Crystal & Symmetry & Case & Theory & Result \\
\hline
lead metastannate & R$\bar{3}$ & - & DFT-r2SCAN & wavenumber of the lowest-lying optical phonon at the Brillouin zone centre (negative if imaginary) 85.98 cm⁻¹; mean electronic dielectric constant ε$_{∞}$ 4.204; direction-averaged n(0) 2.050; birefringence (n$_{e}$ − n$_{o}$) -0.097 \\
TlInSeCl6 & I-4 & -2.4% uniaxial strain along [001], other dimensions held & DFT-r2SCAN & wavenumber of the lowest-lying optical phonon at the Brillouin zone centre (negative if imaginary) 13.02 cm⁻¹; mean electronic dielectric constant ε$_{∞}$ 4.650; direction-averaged n(0) 2.156 \\